Mo/Cu(111) (single adatom, 1.5% biaxial compression); r2SCAN+rVV10 (remark: not checked against measurements); hopping diffusion barrier in the easiest direction: 0.019 eV
a single W adatom on Ru(0001) with Ta in a quarter of its top layer; r2SCAN+rVV10 (remark: not checked against measurements; the added element's arrangement is assumed); hopping diffusion barrier in the easiest direction: 1.722 eV